## ScInN2 (P2/m, no. 10)
SevenNet-l3i5 (machine-learned potential) results
formation energy: -0.81 eV per atom

## SnGe2N4(010) surface (P21/m, no. 11), t_film = 6.4 Å
PBE results
mean distance to the nearest neighbour: 1.849 Å
distance between the film's outermost nuclei: 5.497 Å
shortest distance between two atoms: 1.762 Å

## Ag2CuSn (Pmm2, no. 25)
PBE results
density of states within about 0.4 eV of the Fermi level: 0.275 states/eV per atom

## perovskite potassium metatantalate, neutral K vacancy, 40-atom cell, chemical potentials of the pure elements
PBEsol results
formation energy: 4.45 eV

## SnGe (P21/m), (010) surface, 6.6 Å film, hydrogen-capped
LDA results
ionization potential: 4.69 eV

## copper(II) aluminate spinel
r2SCAN results
remark: doubtful: the average over energy may be far from the value at the Fermi level itself, and can even change the other way
density of states within about 0.4 eV of the Fermi level: 0.413 states/eV per atom
spin polarisation near the Fermi level: -97.68 %

## BiSb5Te9 (P1, no. 1), neutral Sb antisite on the Te site (site 9 of 9), 30-atom cell, chemical potentials of the pure elements
MACE-MPA-0+D3(BJ) (machine-learned potential) results
formation energy: 0.68 eV

## NiFe(001) surface (Pmma, no. 51), t_film = 17.2 Å
PBEsol results
net magnetic moment: 1.62 μB per atom

## Re2SiGe (P21, no. 4)
PET-OMat-S (machine-learned potential) results
lowest optical phonon at the zone centre (negative if imaginary): 86.53 cm⁻¹

## rutile MnF2 (P42/mnm), neutral F vacancy, 24-atom cell
MS2 results
net spin moment of the cell: 1 μB
largest spin moment on one atom: 4.635 μB

## FeCo4 (C2/m), (001) surface, 15.8 Å film
PBEsol results
surface energy: 2.91 J/m²

## Hf3ZrSe8, sheet
r2SCAN results
electron affinity: 5.00 eV

## CuPt-ordered InGaSb2 (R3m)
r2SCAN results
volume: 32.0 Å³ per atom

## In2GaAsSb2(010) surface (Imm2, no. 44), t_film = 13.5 Å
revPBE+D3 results
remark: doubtful: it includes the strain energy of another functional's geometry
surface energy: 0.59 J/m²

## lithium gallium diselenide (LiGaSe2) (I-42d, no. 122)
PBEsol results
hole mass (harmonic mean over directions): 0.431 m_e
shear modulus (Hill average): 16.41 GPa
Young's modulus (Hill average): 43.23 GPa
elastic constant C11: 54.57 GPa
elastic constant C12: 26.73 GPa

## stannic sulfide (SnS2) (I41/amd, no. 141), substitutional Sb impurity at the Sn site, substituted fraction x = 1/8
PBE results
substitution energy: 0.92 eV